intermetallic SrPt₂ZnIn in I4̄m2, cadmium replacing zinc, 1/5 substitution
functional: DFT (PBEsol)
substitution energy: 0.15 eV